Simulation summary

Within hybrid DFT (HSE06), K$_{2}$CrSe$_{2}$ in Ibam, no. 72 (remark: not the ground state; doubtful: it relaxed to a cell whose proportions differ from the given one's by over 8%) is found to have a net magnetic moment of 0.80 μB/atom. Within DFT-LDA, Ni$_{3}$Cu$_{5}$ in P4mm, no. 99 (+1% [110] uniaxial strain) is found to have a density of states within about 0.2 eV of the Fermi level of 0.931 states/eV per atom. HfTiFe3Sb2 in R3m was studied in DFT (r2SCAN), where its hole mass (harmonic mean over directions) equals 0.620 m_e and its median energy of the optical transitions equals 2.501 eV. Within HSE12s, ordered CuSn$_{0.5}$Ge$_{0.5}$S$_{3}$ in R3, no. 146 is found to have a calculated band gap of 0.00 eV. Within SevenNet-0 (machine-learned potential), WPt6Zn in P4/mmm is found to have a volume of 15.6 Å³/atom. ZrIn$_{2}$Ga in I4/mmm, no. 139 was studied in hybrid DFT (HSE06), where its volume equals 20.6 Å³/atom. Ba3CaS4 in P4/mmm (on the lattice of Ba3CaSe4) was studied in DFT (PBEsol), where its shear modulus (Hill average) equals 21.91 GPa, its Young's modulus (Hill average) equals 52.36 GPa, its elastic constant C11 equals 57.94 GPa, its elastic constant C12 equals 16.72 GPa and its elastic constant C13 equals 12.55 GPa. Within MS0, VCd$_{3}$ in Pm$\bar{3}$m, no. 221 (with the lattice vectors of NbCd$_{3}$) is found to have a net magnetic moment of 0.48 μB/atom.